Computed values

## ordered Ta0.5Nb0.5C [R-3m], B at the C position, substituted fraction x = 1/14
MACE-MPA-0 (machine-learned potential) results
ΔE_sub: -0.27 eV

## W2S3Te [Pmn21], Br substituting for Te, 1 in 4
r²SCAN+rVV10 results
remark: doubtful: it includes the strain energy of another functional's geometry
ΔE_sub: 0.53 eV

## SrZn2P2 [P-3m1], Au at the Zn position, substituted fraction x = 1/12
AM05 results
ΔE_sub: 0.83 eV

## WMo3Se6Te2 [P3m1], I substituting for Te (site 1 of 2), 1 in 6
PBE+D3(BJ) results
ΔE_sub: 0.78 eV

## In2CTe [R3m], P at the C position, substituted fraction x = 1/7
WC results
remark: doubtful: it includes the strain energy of another functional's geometry
ΔE_sub: -2.59 eV

## sinoite (Si2N2O), Al at the Si position, substituted fraction x = 1/12
GGA-PBE results
ΔE_sub: 1.60 eV

## ordered In0.5Al0.5Sb [Pmm2], Zn at the In position, substituted fraction x = 1/8
PET-OMat-S (machine-learned potential) results
remark: doubtful: it relaxed to a cell whose proportions differ from the given one's by over 8%
ΔE_sub: 0.12 eV

## Hf2CS [R-3m], Br at the S position, substituted fraction x = 1/7
GGA-PBE results
ΔE_sub: 2.33 eV

## LaYNb2O8 [C2], Re at the Nb position (site 2 of 2), substituted fraction x = 1/4
MACE-MPA-0 (machine-learned potential) results
ΔE_sub: 4.82 eV

## TiWAl6 [C2/m], Ge at the Al position (next to 8 Al, 1 Ti and 3 W), substituted fraction x = 1/18
GGA-PBE results
ΔE_sub: 0.79 eV

## In5P2As3 [Cm], C substituting for P (site 2 of 2), 1 in 6
GGA-PBE results
remark: doubtful: it includes the strain energy of another functional's geometry
ΔE_sub: 3.46 eV

## ordered Ga0.75Al0.25Sb0.5As0.5 [P-4m2], Pb at the Al position, substituted fraction x = 1/4
PBE+D3 results
remark: doubtful: it includes the strain energy of another functional's geometry
ΔE_sub: 1.15 eV

## ordered BaSe0.75S1.25 [P1], As at the S position (site 4 of 5), substituted fraction x = 1/15
LDA results
ΔE_sub: 1.68 eV

## Sn3Si5 [R3m], Sb substituting for Si (site 4 of 5), under +1.6% of biaxial strain in the (0001) plane, 1 in 20
PET-OMat-S (machine-learned potential) results
ΔE_sub: 0.36 eV

## In5AlAs2Sb4 [P3m1], S at the Sb position (site 3 of 4), substituted fraction x = 1/16
PET-MAD-S 1.6 (machine-learned potential) results
ΔE_sub: -0.54 eV

## ordered Ga0.5Al1.5O3 [R3], F at the O position (site 1 of 2), substituted fraction x = 1/24
GGA-PBEsol results
ΔE_sub: 2.72 eV

## Ca2Au2Pb [P4/mbm], Cd at the Pb position, substituted fraction x = 1/6
GGA-PBE results
remark: doubtful: it includes the strain energy of another functional's geometry
ΔE_sub: 0.07 eV

## cubic Laves phase ScIr2, Mg at the Sc position, substituted fraction x = 1/8
GGA-PBE results
ΔE_sub: 1.50 eV

## Hf3SnO8 [Immm], Bi at the Hf position (site 1 of 2), substituted fraction x = 1/6
GGA-PBEsol results
ΔE_sub: 8.34 eV

## GeSb2Te4 [R3m], P at the Te position (next to 3 Sb), substituted fraction x = 1/16
r²SCAN+rVV10 results
ΔE_sub: 0.63 eV

## beta-InSe [P63/mmc], Cl substituting for Se, 1 in 16
r²SCAN+D4 results
remark: doubtful: it includes the strain energy of another functional's geometry
ΔE_sub: 0.49 eV

## MgCdSSe [P3m1], In substituting for Cd, 1 in 9
PBE+D3 results
remark: doubtful: it includes the strain energy of another functional's geometry
ΔE_sub: 0.79 eV

## RuCuAl4 [P4/nmm], Mn at the Ru position, substituted fraction x = 1/4
r²SCAN results
remark: doubtful
ΔE_sub: 1.44 eV

## MoVSeTe3 [P3m1], P at the Te position (site 1 of 3), substituted fraction x = 1/12
rev-vdW-DF2 results
ΔE_sub: 0.39 eV

## MoSnS4 [P-6m2], Ta at the Sn position, substituted fraction x = 1/4
GGA-PBE results
remark: doubtful: it includes the strain energy of another functional's geometry
ΔE_sub: -2.59 eV

## ordered Ge0.375Si0.625 [Pm], Al at the Si position (site 5 of 5), substituted fraction x = 1/20
optB88-vdW results
remark: doubtful: it includes the strain energy of another functional's geometry
ΔE_sub: 0.36 eV

## TlAg2I3 [Cmcm], Se substituting for I (2-fold site), 1 in 12
GGA-PBEsol results
ΔE_sub: 1.59 eV

## Nb6AsP5 [C2], Zr at the Nb position (site 4 of 4), substituted fraction x = 1/30
GGA-PBEsol results
remark: doubtful: it includes the strain energy of another functional's geometry
ΔE_sub: -0.30 eV

## cubic Ag2O [Pn-3m], N at the O position, substituted fraction x = 1/8
GGA-PBEsol results
remark: doubtful
ΔE_sub: 2.64 eV

## 2H-MoS2, W at the Mo position, substituted fraction x = 1/8
GGA-PBE results
remark: doubtful: it includes the strain energy of another functional's geometry
ΔE_sub: 0.20 eV

## SnS2, As at the S position in a sheet, substituted fraction x = 1/24
MACE-MPA-0 (machine-learned potential) results
ΔE_sub: 1.49 eV

## ordered Mo0.75W0.25SSe [R3m], Br at the Se position (next to 3 Mo), substituted fraction x = 1/8
SevenNet-l3i5+D3(BJ) (machine-learned potential) results
ΔE_sub: 0.23 eV